DFT results

When MgHfAgAu (F-43m) is calculated with DFT-r2SCAN, the states at the Fermi level per eV per atom of its element (Hf 5d) is 1.08, the states at the Fermi level per eV per atom of its element (Ag 4d) is 0.077 and the states at the Fermi level per eV per atom of its element (Au 5d) is 0.090.
We ran DFT-r2SCAN on Pd2Pt5Sb (Pbam) and found that its states at the Fermi level per eV per atom of its element (Pd 4d) is 0.70, its states at the Fermi level per eV per atom of its element (Pt 5d) is 0.80, its states at the Fermi level per eV per atom of its element (Sb 5s) is 0.13 and its states at the Fermi level per eV per atom of its element (Sb 5p) is 0.24.
When HoCo5P3 (Pnma) is calculated with DFT-r2SCAN, the states at the Fermi level per eV per atom of its element (Ho 5d) is 0.19, the states at the Fermi level per eV per atom of its element (Co 3d) is 0.29 and the states at the Fermi level per eV per atom of its element (P 3p) is 0.081.
When HfPd6Ga (P4/mmm) is calculated with DFT-r2SCAN, the states at the Fermi level per eV per atom of its element (Hf 5d) is 0.21, the states at the Fermi level per eV per atom of its element (Pd 4d) is 0.23, the states at the Fermi level per eV per atom of its element (Ga 4s) is 0.033 and the states at the Fermi level per eV per atom of its element (Ga 4p) is 0.15.